DFT results

compound  case  method  remark  molecular adsorption energy (negative if bound) [eV]
amorphous HfO2 with 6.7 OH per nm²  H2O adsorbed on a full inhibitor layer of CF3COOH (bound by CF3COOH + OH* → C2O2F3* + H2O; 4.2 per nm²), 1.19 nm² cell  rev-vdW-DF2//r²SCAN+rVV10  r2SCAN+rVV10 missed its lab check on layers' densities and losses; one patch of a glass that a learned potential made  -1.10
clean W(110)  H2 adsorbed on a full inhibitor layer of pyridine (bound by pyridine → C5H4N* + ½ H2; 4.7 per nm²), A = 1.48 nm² per cell  r²SCAN+rVV10  this method missed its lab check on layers' densities and losses  -0.06
a-Al2O3 with an OH site density of 7.2 sites/nm²  Mo(CO)6 adsorbed on a full inhibitor layer of methanethiol (bound by MeSH + OH* → CH3S* + H2O; 4.5 per nm²), A = 1.11 nm² per cell  HSE06-D3(BJ)//r²SCAN+rVV10  not checked against measurements; includes a rearrangement of the surface; one patch of a glass that a learned potential made; the slab has a lower form  -0.79
dehydrated surface of amorphous SiO2 bearing strained, exposed Si centers and 1.4 free OH groups per square nanometer  MoCl5 adsorbed on a full inhibitor layer of aniline (bound by aniline → C6H6N* + H*; 1.4 per nm²), A = 1.45 nm² per cell  rev-vdW-DF2//r²SCAN+rVV10  not checked against measurements; one patch of a glass that a learned potential made; the slab has a lower form  -0.96